Computed values

According to harmonic transition-state theory on rev-vdW-DF2, dissociation of adsorbed Al(CH$_3$)$_2$ClF into Al(CH$_3$)$_2$Cl* and F* on Al-terminated ZrAl$_3$(110) (D0₂₃ structure) (remark: this method missed its lab check on barriers) has a log₁₀ of the forward rate constant k$_f$ (s⁻¹) at 200 °C of 3.2, a log₁₀ of the forward rate constant k$_f$ (s⁻¹) at 300 °C of 4.9, a log₁₀ of the forward rate constant k$_f$ (s⁻¹) at 400 °C of 6.1 and a log10(k$_{rev}$/s⁻¹) at 300 °C, per site at unit coverages of 6.3.